First-principles data

Task: estimate the TASK result for Cs₂MoOF₅ (I4mm) (remark: doubtful).
Answer: electron effective mass 8.75 m_0

Task: estimate the r2SCAN meta-GGA result for CaLu2Ru (P4/mmm) (on the lattice of CaY2Ru).
Answer: average nearest-neighbor distance ⟨dNN⟩ 3.044 angstrom and ⟨d⟩ from the Lu site to its 9 NNs 3.178 angstrom

Q: What does HSE06 hybrid DFT give for Mg6SeTe5 (R3) (+2% biaxial strain in the (10-10) plane)?
A: The frequency of the lowest Γ-point optical mode (negative values denote imaginary frequencies) is 44.23 cm⁻¹.

Q: What does DFT-LDA give for LuAlCO (R3̄m)?
A: The harmonic average of the effective mass of holes over crystal directions is 0.400 m_0.

Task: estimate the HSE06 hybrid DFT result for BaMg₃Te₄ (P4/mmm).
Answer: calculated Eg (direct) 1.112 eV

Task: estimate the PET-MAD-S 1.6 (machine-learned potential) result for PbZn₄S₄Te (R3m) (on the lattice of CdZn4S4Te) (remark: without LO-TO splitting).
Answer: highest-frequency Γ mode without LO–TO splitting 365 cm⁻¹

Q: What does GGA-PBEsol give for ordered Cs₀.₅Na₀.₅Cl (P4/nmm)?
A: The E_f is -1.89 eV atom⁻¹.

Q: What does HSE06 hybrid DFT give for SrLaAl₂Si₂ (P3̄m1)?
A: The electronic density of states near the Fermi level (within about 0.2 eV) is 0.381 states/eV per atom, the VRH shear modulus G is 51.55 GPa, the Young's modulus E in the Hill approximation is 122.9 GPa, the elastic constant C11 is 165.9 GPa, the elastic constant C12 is 44.84 GPa and the elastic constant C13 is 32.67 GPa.

Q: What does PET-MAD-S 1.6+D3(BJ) (machine-learned potential) give for InSiS₃ (P3̄1m) (remark: without LO-TO splitting)?
A: The highest-frequency Γ mode without LO–TO splitting is 611 cm⁻¹.

Task: estimate the r2SCAN meta-GGA result for VGe₂ (vanadium digermanide) (I4/mmm).
Answer: volume per atom 14.5 Å³/atom

Task: estimate the G0W0+BSE result for SrCaTi₂SnO₈ (Cm).
Answer: exciton binding energy (lowest direct state) 1.115 eV, energy of the lowest optically active exciton 4.359 eV and refractive index at λ = 589 nm from the Bethe–Salpeter equation 2.066

Task: estimate the PBEsol+D3(BJ) result for AuNO₂F₆ (P2/m).
Answer: volume per atom 12.6 Å³/atom

Q: What does PBEsol+SOC give for V₃In (Pm3̄n)?
A: The net magnetization is 0.18 μ_B/atom.

Task: estimate the r2SCAN meta-GGA result for In₃SeS (P2/m).
Answer: E_f -0.49 eV atom⁻¹

Task: estimate the Stillinger-Weber (force field) result for Cd3HgS4 (P-43m).
Answer: alloy formation enthalpy from the F4̄3m parent compounds CdS and HgS 0.048 meV/atom

Task: estimate the WC result for Ni₃Ge (P6₃/mmc) (on the lattice of Ni3Sn).
Answer: electronic density of states near the Fermi level (within about 0.2 eV) 0.851 states/eV per atom

Q: What does r2SCAN meta-GGA give for CaHfGeO₅ (C2/c) (remark: doubtful)?
A: The harmonic average of the effective mass of holes over crystal directions is 0.893 m_0.

Task: estimate the r2SCAN meta-GGA result for C40 chromium disilicide (P6₂22) (-1.2% uniaxial strain along [0001]).
Answer: strain energy 2.206 meV/atom and uniaxial tensile stress (negative in compression) -5.136 GPa

Task: estimate the GGA-PBEsol result for PdAl (Pmmn).
Answer: frequency of the lowest Γ-point optical mode (negative values denote imaginary frequencies) 95.76 cm⁻¹

Q: What does HSE06 hybrid DFT give for K₂PdTe₂ (Immm)?
A: The calculated energy gap is 0.91 eV.

Q: What does MEAM (force field) give for L12 TiPd₃ (-1.5% uniaxial strain along [111])?
A: The frequency of the lowest Γ-point optical mode (negative values denote imaginary frequencies) is 132.7 cm⁻¹.

Task: estimate the WC result for MgZr2Ga (P4/mmm).
Answer: electronic density of states near the Fermi level (within about 0.2 eV) 0.800 states/eV per atom

Q: What does PET-OMAD-S (machine-learned potential) give for Ag₂Al₂Se₃Te (C2) (-2% biaxial strain in the (001) plane)?
A: The volume per atom is 25.0 Å³/atom.

Q: What does HSE06 hybrid DFT give for rock-salt TiC (Fm-3m)?
A: The calculated energy gap is 0.00 eV.